Simulation summary

a-TiO$_{2}$ with an OH site density of 4.1 sites/nm², (1-ethyl-1,4-cyclohexadiene)(ethylbenzene)ruthenium adsorbed, 1.46 nm² supercell, gas pressure 10 Pa
functional: transition-state theory on rev-vdW-DF2//r2SCAN+rVV10
remark: not checked against measurements; crowded by its periodic images; one patch of a glass that a learned potential made
common logarithm of the fraction of sites occupied by the intact molecule at equilibrium at 250 °C, disregarding reactions: -3.6

monoclinic HfO$_{2}$, (C$_{\mathrm{O}}$ + N$_{\mathrm{O}}$) complex, charge +2, at a 3-fold site of O, C1 symmetry, atom: the defect's C, with 1 N and 2 Hf as neighbours
functional: r²SCAN
on-site IFC along the stiffest principal axis (rest of the lattice fixed): 72.8 eV/Å²
self-force constant along the middle principal axis with the rest of the lattice frozen: 12.2 eV/Å²
lowest eigenvalue of the single-atom Hessian (all other atoms frozen): 6.00 eV/Å²

clean W(110) surface, reaction Si(nBu)(OH)3 → C4H11O3Si* + H* (by C-H scission; Si(nBu)(OH)3 = butyltrihydroxysilane), 1.13 nm² supercell, gas pressure 10 Pa
functional: transition-state theory on optB88-vdW//r2SCAN+rVV10
remark: r2SCAN+rVV10 missed its lab check on sticking probabilities; assumes that the H is carried off; crowded by its periodic images; the adsorbed molecule has a nearly broken bond; with estimated vibrations
common logarithm of the net per-site reaction rate in s⁻¹ at 150 °C, competition from other reactions ignored: 3.9
common logarithm of the net per-site reaction rate in s⁻¹ at 250 °C, competition from other reactions ignored: 4.3
common logarithm of the net per-site reaction rate in s⁻¹ at 350 °C, competition from other reactions ignored: 4.1
common logarithm of the net per-site reaction rate in s⁻¹ at 450 °C, competition from other reactions ignored: 3.6

Si–O bond cleavage in Si(OH)$_{3}$-OSn(OH)$_{3}$ (tin silicate cluster model) by HF$_{2}$⁻ in aqueous solution, 3 additional explicit water molecules, 1 M etchant, associative mechanism
functional: ωB97M-V/SMD//B3LYP-D4
remark: this method missed its lab check; the change with temperature is unreliable; the metal has fewer neighbors than in many solids, so may react far more easily than its film; the metal may hold too few waters; forms with a further bridge, which can be much lower, were left out
ΔG‡ at 80 °C (maximum rise in G from the reactants or any prior minimum): 43.6 kJ/mol
log10 of the Eyring rate constant per bond (s⁻¹) at 80 °C and 1 M etchant: 6.4

AlH2(acac) adsorbed on Al-terminated θ-CuAl2(001), acac: acetylacetonate
functional: detailed balance with unit sticking on r2SCAN+rVV10//rev-vdW-DF2
remark: the same calculation in rev-vdW-DF2 missed its lab check on binding energies; the surface itself rearranges
log10 of the thermal desorption rate constant k$_{des}$ in s⁻¹ at 200 °C: -6.5
log10 of the thermal desorption rate constant k$_{des}$ in s⁻¹ at 300 °C: -1.9
log10 of the thermal desorption rate constant k$_{des}$ in s⁻¹ at 400 °C: 1.3

gas-phase bond fission of MnOBr yielding MnBr + O
functional: CCSD(T)//ωB97X-D3(BJ)
remark: not checked against measurements
bond dissociation energy at 0 K: 3.94 eV

reaction Ru(acac)2(CO)2* → Ru(CH3C(O)CHC(CH2)O)(acac)(CO)2* + H* on Ru(0001) precovered with 1.9 acac per nm², 1.59 nm² cell, acac: acetylacetonate
functional: harmonic transition-state theory on rev-vdW-DF2
remark: this method missed its lab check on clean surfaces' barriers; any barrier to entering the layer is left out; may be too fast, as any rise to the separated fragments isn't counted
log10(reaction probability per collision from the gas) at 300 °C, site blocking by the layer ignored: 0.0

AlBr$_{3}$-adsorbed hydroxylated α-Al$_{2}$O$_{3}$ (0001) surface, 15.3 bridging OH groups/nm², coverage 0.73 × 10¹⁴ cm⁻², molecular state
functional: r2SCAN+rVV10
Bader net charge on the adsorbed molecule or its fragments: 0.12 e
change in vacuum level on adsorption: 2.10 eV

Mo (Im-3m), randomly placed interstitial N atoms, 12.0 per 100 lattice sites
functional: PBEsol
electronic density of states at the Fermi energy, N(E$_{F}$): 0.70 states/(eV atom)

Si(100)-(2×1), with one H on each dimer atom, band of the rock of CH3 bonded to C (mixed with the C-C stretch of CH2 bonded to C and Si; wag of CH2 bonded to C and Si; the highest in wavenumber of 3 such; one mode per cell) at the reacting site after the step Si-H* + Si(nPr)Cl3 → Si-Si(nPr)Cl2* + HCl, 1.2 nm² cell
functional: r2SCAN+rVV10
remark: not checked against measurements; this method's intensities are noisy on Si and Ge, and weak ones by twofold or more; the product may have lower forms
infrared intensity I$_{⊥}$ (per cell, field perpendicular to the surface plane): 0.0 km/mol

polar o-Hf$_{0.5}$Zr$_{0.5}$O$_{2}$ with 12.5% of the cations replaced by Al and 3.12% of the O sites left vacant as compensation, (001) film, 0% biaxial strain, Hf$_{14}$Zr$_{14}$Al$_{4}$O$_{62}$ SQS cell, single domain, axis 1 = long axis, axis 3 ∥ P (fluorite reference)
functional: r2SCAN+rVV10
remark: not checked against measurements; a more distorted form of the stress-free polar phase is lower; linear only in small strains
C$_{11}$: 311 GPa
C$_{22}$: 362 GPa
C$_{33}$: 342 GPa
C$_{23}$: 106 GPa
C$_{13}$: 95 GPa
C$_{12}$: 125 GPa

gas-phase reaction MoO2(acac)2 → MoO(acac)2 + O, acac: acetylacetonato
functional: a collision-limit estimate on PBE0-D3(BJ)
remark: not checked against measurements; a ground state's spin is unsure
upper-limit estimate of log10(k$_{∞}$ / s⁻¹) at T = 200 °C: -39.0
upper-limit estimate of log10(k$_{∞}$ / s⁻¹) at T = 300 °C: -29.2
upper-limit estimate of log10(k$_{∞}$ / s⁻¹) at T = 400 °C: -22.3

SiF$_{2}$CH$_{3}$–MoSi$_{2}$(110) adsorption system (tetragonal substrate, molybdenum/silicon surface termination)
functional: r2SCAN+rVV10//rev-vdW-DF2
remark: the same calculation in rev-vdW-DF2 missed its lab check
formation energy relative to CH$_{4}$(g), SiH$_{4}$(g), HF(g) and H$_{2}$(g): -3.41 eV

Cl substituting for Ni at the Σ11 (113)[1-10] symmetric tilt grain boundary in fluorite NiSi2, one solute atom per 0.72 nm²
functional: r²SCAN
remark: not checked against measurements; the solute relaxes over 1 Å off that site
E$_{seg}$,min (from a substitutional site in bulk NiSi$_{2}$, negative if bound): -2.61 eV

polar o-HfO$_{2}$ with 6.25% of the cations replaced by Ca and 3.12% of the O sites left vacant as compensation, (001) film, -2% biaxial strain, Hf$_{30}$Ca$_{2}$O$_{62}$ SQS cell, single domain, axis 1 = long axis, axis 3 ∥ P (fluorite reference)
functional: r2SCAN+rVV10
remark: not checked against measurements
C$_{11}$: 426 GPa
C$_{22}$: 383 GPa
C$_{33}$: 415 GPa
C$_{23}$: 148 GPa
C$_{13}$: 144 GPa
C$_{12}$: 194 GPa

otherwise H-covered 4H-SiC(0001) with bilayer steps, reaction H(g) + SiH2Cl* → SiH2* + HCl(g) (abstraction by a radical) at a surface C atom at a step's edge, a neighbouring C bears H, 2.62 nm² cell
functional: ωB97M-V//r2SCAN+rVV10
remark: not checked against measurements
pre-reaction adsorption energy, negative when bound: -0.15 eV

the reactant complex of the gas-phase oxidative addition RuCl2(CO)2 + NH3 → RuH(NH2)Cl2(CO)2, singlet
functional: PW6B95-D3(BJ)//ωB97X-D3(BJ)
remark: not checked against measurements
298 K enthalpy referenced to the isolated reactants: -146.8 kJ/mol

a-SiO$_{2}$ with an OH site density of 4.1 sites/nm², reaction O-H* + AlMe3 → O-AlMe2* + CH4 (AlMe3 = trimethylaluminium) at a full inhibitor layer of acetic acid (bound by AcOH + OH* → C2H3O2* + H2O; 3.4 per nm²), less one molecule per cell,, 1.45 nm² supercell, gas pressure 10 Pa
functional: transition-state theory on rev-vdW-DF2//r2SCAN+rVV10
remark: not checked against measurements; one patch of a glass that a learned potential made; the slab has a lower form; with estimated vibrations
activation energy for reaction out of the adsorbed state from the Arrhenius equation at 250 °C: 0.60 eV
base-10 logarithm of the unimolecular rate constant from the adsorbed state in s⁻¹ at 250 °C: 7.3
log10 of the backward rate constant (s⁻¹) at 250 °C: -5.4
Arrhenius-form activation energy for release of the gaseous product from the surface at 250 °C: 0.01 eV
log10 of the desorption rate constant of the gaseous product in s⁻¹ at 250 °C: 12.8
log10 of the reaction probability per impingement at T = 250 °C: -2.3

dissociation of adsorbed Mo(NH$_{2}$)F$_{3}$ into adsorbed Mo(NH$_{2}$)F$_{2}$ and F on Mo/N-terminated β-Mo$_{2}$N(001)
functional: RPBE//rev-vdW-DF2
remark: an earlier saddle may be higher
E$_{a}$ from the adsorbed reactant: 0.78 eV

gaseous YH2(OH)⁻, doublet, anion of: dihydrido(hydroxo)yttrium
functional: ωB97X-D3(BJ)
zero-point energy correction: 0.540 eV
lowest harmonic vibrational frequency: 186 cm-1
highest harmonic frequency: 4022 cm-1

electron-induced heterolytic cleavage MoF$_{5}$(SH) → MoF$_{4}$(SH)⁺ + F⁻ in the gas phase
functional: r2SCAN-D4//ωB97X-D3(BJ)
remark: not checked against measurements
thermodynamic threshold energy at 0 K: 9.53 eV

neutral Te atom interacting with a neutral Cs atom in vacuum, state: lowest found, ratio: interaction energy / unscreened nuclear repulsion energy
functional: scalar-relativistic r2SCAN
remark: not checked against measurements
V(r)/[Z₁Z₂e²/(4πε₀r)] at a separation of 0.8 Å: 0.0156
V(r)/[Z₁Z₂e²/(4πε₀r)] at a separation of 0.9 Å: 0.0113
V(r)/[Z₁Z₂e²/(4πε₀r)] at a separation of 1 Å: 0.00822
V(r)/[Z₁Z₂e²/(4πε₀r)] at a separation of 1.1 Å: 0.00609
V(r)/[Z₁Z₂e²/(4πε₀r)] at a separation of 1.2 Å: 0.00459
V(r)/[Z₁Z₂e²/(4πε₀r)] at a separation of 1.3 Å: 0.00350

gaseous FNO⁻, doublet, much stretched, anion of: nitrosyl fluoride
functional: ωB97X-D3(BJ)
zero-point energy correction: 0.151 eV

OSG (SiCOH) with two methyl groups per three Si atoms (modeled as Si$_{27}$C$_{18}$O$_{45}$H$_{54}$), one Ne atom, closest guest–host pair Ne···H at 2.48 Å, in one cell's bottleneck centred 2.07 Å from the nearest atom of the glass without the guest
functional: PBE0-D3(BJ) on r2SCAN+rVV10 geometries
remark: not checked against measurements; the glass is a bond-switching model
permeation barrier (highest point on the lowest-barrier path through the glass, relative to the free gas): 0.03 eV
energy barrier for diffusion along the easiest path through the glass (highest point minus lowest-energy site): 0.07 eV

first intermediate in the aqueous cleavage of the B-O bond of BF2-OSi(OH)3 (a cluster model of borosilicate glass) by F⁻, 3 further explicit waters, etchant at 1 mol/L, associative path; at this point: adduct
functional: B3LYP-D4/C-PCM
B–O distance to the leaving group: 1.427 Å

gaseous TaI3, p = 10 Pa, p(N$_{2}$) = 100 Pa
functional: unimolecular rate theory on PBE0-D3(BJ)
remark: the same calculation in ωB97M-V missed its lab check on main-group rates; a ground state's spin is unsure
log k upper limit (base 10, k in s⁻¹) for total one-step unimolecular decomposition at 100 °C: -30.0
log k upper limit (base 10, k in s⁻¹) for total one-step unimolecular decomposition at 200 °C: -21.0
log k upper limit (base 10, k in s⁻¹) for total one-step unimolecular decomposition at 300 °C: -15.3
log k upper limit (base 10, k in s⁻¹) for total one-step unimolecular decomposition at 400 °C: -11.3

H/Ir(100) with 13.6 H atoms nm⁻² adsorbed on the originally clean surface, reaction 1/2 H2(g) → H(surface), A = 1.18 nm² per surface cell
functional: RPBE//r2SCAN+rVV10
remark: r2SCAN+rVV10 missed its lab check
avg. reaction energy, zero to current coverage: -0.53 eV
avg. reaction energy, initial coverage 10.2 nm⁻², final coverage as stated: -0.55 eV

Si$_{2}$ON$_{2}$ (Cmc2$_{1}$, no. 36), P$_{\mathrm{N}}$
functional: r²SCAN
remark: this charge state isn't settled
nearest-neighbour distance d$_{NN}$ of P (neighbour: Si), charge -3: 2.10 Å
off-centre displacement of the P atom at charge -3: 2.32 Å

orthorhombic (Pca2_1) Hf$_{0.5}$Zr$_{0.5}$O$_{2}$(111) ferroelectric capacitor with Ru(0001) electrodes at zero bias, 6 cation planes thick, ordered alloy, hcp Ru strained to fit the film, abrupt single-domain model, polarization counted from cubic fluorite, with Si in place of all the outermost cations at its top interface, polarized away from the top interface
functional: LDA on r2SCAN+rVV10 geometries
remark: the same calculation in HSE06 missed its lab check; the film became distorted at an interface
n-type SBH (polarization away from the interface): 1.35 eV
Φ$_{n}$ (P pointing toward the interface): 1.64 eV
E$_{F}$ − E$_{V}$ at the interface that the polarisation points away from: 2.53 eV
hole barrier height for polarization directed toward the interface: 2.24 eV

gas-phase reaction Ga(NMe2)2(OH) → Ga(NMe2)2 + OH
functional: a collision-limit estimate on ωB97M(2)//PBE0-D3(BJ)
remark: not checked against measurements
upper-limit estimate of log10(k$_{∞}$ / s⁻¹) at T = 200 °C: -30.9
upper-limit estimate of log10(k$_{∞}$ / s⁻¹) at T = 300 °C: -22.4
upper-limit estimate of log10(k$_{∞}$ / s⁻¹) at T = 400 °C: -16.4

amorphous multicomponent oxide with In, Ga and Zn cations in a mole ratio of 2:1:3, O atom (bonded to 1 In, 1 Ga and 2 Zn; to 1 In, 1 Ga and 1 Zn without the defect; 2.15 Å from the defect) at an O vacancy (charge +2; the missing O was bonded to 1 In, 1 Ga and 2 Zn; nearest metals Zn at 1.8 Å, In at 2.1 Å, Zn at 2.5 Å, Ga at 2.7 Å and Zn at 3.1 Å)
functional: r²SCAN
remark: such values missed their lab check; a learned potential made the glass; includes a lasting rearrangement of the glass
nuclear quadrupole coupling constant C_Q of ¹⁷O: 3.11 MHz
η$_{Q}$: 0.65

reaction Rh(acac)(cod)* → Rh(cod)* + acac* on Rh(111) precovered with 10.2 H per nm², 1.57 nm² cell, acac: acetylacetonate, cod: 1,5-cyclooctadiene
functional: harmonic transition-state theory on optB88-vdW//rev-vdW-DF2
remark: the same calculation in rev-vdW-DF2 missed its lab check on clean surfaces' barriers; any barrier to entering the layer is left out; DFT didn't follow the whole path; may be too fast, as any rise to the separated fragments isn't counted
log10(reaction probability per collision from the gas) at 300 °C, site blocking by the layer ignored: 0.0